Simulation summary

BaLaZnNbO₆ (space group P1)
functional: DFT-PBEsol
computed electronic band gap: 3.2 eV

rhombohedral perovskite LaCuO₃
functional: DFT (LDA)
computed electronic band gap: 0.0 eV

YCd₂Al₂ (space group I4/mmm)
functional: hybrid DFT (HSE06)
computed electronic band gap: 0.0 eV

GaAlBSb3 (space group Cm)
functional: hybrid DFT (HSE06)
computed electronic band gap: 0.6 eV

Ni3Ir2PtCu9 (space group Cm)
functional: hybrid DFT (HSE06)
computed electronic band gap: 0.0 eV

ZrCo₃Al₂ (space group P4/mmm)
functional: DFT (r2SCAN)
computed electronic band gap: 0.0 eV

SnPtS₂Te₂ (space group P2/m), +1.2% biaxial strain parallel to (001)
functional: SCAN
computed electronic band gap: 0.0 eV

HfRhP (space group Pnma), +3% biaxial strain in the (001) plane
functional: DFT-PBEsol
computed electronic band gap: 0.0 eV

C₁₃H₁₆Ru (space group P2₁2₁2₁), pressure: 4 GPa
functional: HSE06+D3
computed electronic band gap: 4.2 eV

CrWN₂ (space group Cm), -0.75% biaxial strain parallel to (001)
functional: hybrid DFT (HSE06)
computed electronic band gap: 0.0 eV

TiMoCo₅Pt (space group Pmm2)
functional: DFT-PBEsol
computed electronic band gap: 0.0 eV

ordered In₀.₇₅Al₀.₂₅P₀.₅Sb₀.₅ (space group P3m1), in the unit cell of In₃AlAs₂Sb₂
functional: r2SCAN0
computed electronic band gap: 0.7 eV

yttrium sulfide (space group P2₁/m)
functional: DFT (LDA)
computed electronic band gap: 1.3 eV
measured: Y2S3 (monoclinic, P21/m): band gap = 2.58 eV

Ti₄O₅ (space group I4/m), -1% biaxial strain parallel to (001)
functional: hybrid DFT (HSE06)
computed electronic band gap: 0.0 eV

C₁₅H₁₀O₂ (space group P1̄)
functional: HSE06+D3(BJ)
computed electronic band gap: 2.5 eV

CaS₂C₂O₆F₆ (space group R3̄), -1.2% biaxial strain parallel to (0001)
functional: HSE06+D3(BJ)
computed electronic band gap: 8.7 eV

WPt3S8 (space group C2/m)
functional: vdW-DF
computed electronic band gap: 0.0 eV

Y₂ZnSnO₆ (space group C2/m), pressure: 5 GPa
functional: DD-RSH-CAM
computed electronic band gap: 5.8 eV

ordered Zn₀.₂Hg₀.₈Se₀.₄Te₀.₆ (space group C2/m)
functional: hybrid DFT (HSE06)
computed electronic band gap: 0.0 eV

AcAgTeO₆ (space group P312)
functional: N12-SX
remark: doubtful: a missing or small moment may come from starting with too little spin, or none
computed electronic band gap: 0.0 eV

Mn5Pt4Au (space group P4/mmm)
functional: r2SCAN+rVV10
remark: not the ground state
computed electronic band gap: 0.0 eV

BaHgZn₂ (space group R3m), in the unit cell of BaMgZn₂
functional: HISS
computed electronic band gap: 0.0 eV

Ni₂Cu (space group P3̄m1)
functional: PBEsol+DMFT
computed electronic band gap: 0.0 eV

Ru₆PtPd (space group Fm3̄m), in the unit cell of Fe₆PtPd
functional: PBEsol+DMFT
computed electronic band gap: 0.0 eV